Simulation summary

Formula	Case	Functional	Remark	Quadrupole coupling C_Q of ¹⁷O [MHz]	Field-gradient asymmetry η
am-InGaZnO4	O atom (bonded to 2 In, 1 Ga and 1 Zn; 3.93 Å from the defect) at interstitial H (charge -1; as a hydroxyl; nearest metals Ga at 2.4 Å, Ga at 2.4 Å, Zn at 2.6 Å, Zn at 3.1 Å and Zn at 3.1 Å)	DFT (r2SCAN)	such values missed their lab check; a learned potential made the glass; metals trap two of the electrons, and in HSE06 such forms are almost never as stable as charge +1; includes a lasting rearrangement of the glass	2.90	0.71